Calculated properties

We ran MACE-MPA-0+D3(BJ) (machine-learned potential) on Ba2CN2BrI (space group Cm) and found that its energy of formation is -1.55 eV per atom.
When HfZrCTe (space group P-6m2) is calculated with r2SCAN meta-GGA, the energy of formation is -1.03 eV per atom.
When TaSnS3Se (space group P3m1) is calculated with DFT-LDA, the energy of formation is -0.73 eV per atom.
We ran r2SCAN meta-GGA on ordered YSn0.25Ge0.75 (space group Cm) and found that its energy of formation is -0.94 eV per atom.
We ran AM05 on Hf2GeN (space group P63/mmc) and found that its energy of formation is -1.22 eV per atom.
When Ga3IrCa (space group I4mm) is calculated with DFT (PBEsol), the energy of formation is -0.49 eV per atom.
When Pt3Ni4Co2 (space group C2/m) is calculated with r2SCAN meta-GGA, the energy of formation is -0.03 eV per atom.
When ordered SrSe0.25S0.5Te0.25 (space group Pmmm) is calculated with DFT-LDA (remark: doubtful: it includes the strain energy of another functional's geometry), the energy of formation is -2.05 eV per atom.
We ran DFT-LDA on CuYGe (space group P63mc) and found that its energy of formation is -0.77 eV per atom.
We ran RPA@r2SCAN on Na2KH3 (space group Immm) and found that its energy of formation is -0.29 eV per atom.
We ran DFT-LDA on Zn3PbTe4 (space group R3m) and found that its energy of formation is -0.31 eV per atom.
When RuPt3 (space group I4/mmm) is calculated with PET-MAD-S 1.6 (machine-learned potential), the energy of formation is 0.03 eV per atom.
We ran HSE06 hybrid DFT on PdPt2Si (space group Fmmm) (remark: doubtful: it includes the strain energy of another functional's geometry) and found that its energy of formation is -0.66 eV per atom.
When Cd2MgSeTe2 (space group Cm) is calculated with r2SCAN meta-GGA, the energy of formation is -0.81 eV per atom.
We ran PET-MAD-S 1.6 (machine-learned potential) on SnGaCa4 (space group P4/mmm) and found that its energy of formation is -0.51 eV per atom.
When IrAgSrGe2 (space group I-4m2) is calculated with r2SCAN meta-GGA, the energy of formation is -0.39 eV per atom.
When GaAgY2 (space group P4/mmm) is calculated with AM05 (remark: doubtful: it includes the strain energy of another functional's geometry), the energy of formation is -0.50 eV per atom.
We ran r2SCAN meta-GGA on HgBa2O2Br2 (space group C2/m) and found that its energy of formation is -2.25 eV per atom.
We ran PBEsol+D3(BJ) on ordered MgSn0.5Si0.5N2 (space group I-42m) (remark: doubtful: it includes the strain energy of another functional's geometry) and found that its energy of formation is -0.88 eV per atom.
We ran HSE06 hybrid DFT on InYF6 (space group Fm-3m) and found that its energy of formation is -3.51 eV per atom.
When AuInTe2 (space group I-42m) is calculated with mBEEF, the energy of formation is -0.37 eV per atom.
We ran MACE-MPA-0 (machine-learned potential) on Ga2Cr5Hf (space group P-4m2) and found that its energy of formation is 0.01 eV per atom.
When NaRbS (space group P4/nmm) is calculated with PET-OMAD-S+D3(BJ) (machine-learned potential), the energy of formation is -1.23 eV per atom.
When Rb3LuCl6 (space group R-3) is calculated with DFT-LDA, the energy of formation is -2.30 eV per atom.
When ordered Mg0.2Hg0.8Se0.4Te0.6 (space group R3m) is calculated with DFT (PBEsol), the energy of formation is -0.29 eV per atom.
When GaIn2Sb3 (space group P3m1) is calculated with PET-OMat-S (machine-learned potential), the energy of formation is -0.10 eV per atom.
We ran SevenNet-0 (machine-learned potential) on Li3AsSe4 (space group P-43m) and found that its energy of formation is -0.71 eV per atom.
We ran DFT (PBEsol) on Ag4RuTi3 (space group P4/mmm) and found that its energy of formation is -0.13 eV per atom.
When TiTa2NbC4 (space group Pmm2) is calculated with DFT (PBEsol), the energy of formation is -0.77 eV per atom.
We ran optB88-vdW on SnCuYSe2S (space group Cc) (remark: doubtful: it includes the strain energy of another functional's geometry) and found that its energy of formation is -1.08 eV per atom.
We ran AM05 on MgNiAgIn (space group F-43m) and found that its energy of formation is -0.15 eV per atom.
We ran r2SCAN meta-GGA on RhTi3 (space group Fm-3m) (remark: not the ground state; doubtful: the cells may be in different spin or electronic states, so their differences needn't come from the stated change) and found that its energy of formation is -0.44 eV per atom.